Calculated properties

LAK predicts that AuSn2Sb (gold tin antimonide) [R-3m, rhombohedral] has an enthalpy of formation of 0.07 eV atom⁻¹.
PBEsol+DMFT gives antiperovskite Mn4N [Pm-3m] (+1% uniaxial strain along [001]) a largest screened d-shell local moment in the paramagnetic phase of 3.863 Bohr magnetons and a maximum equal-time d-shell moment of 3.954 Bohr magnetons.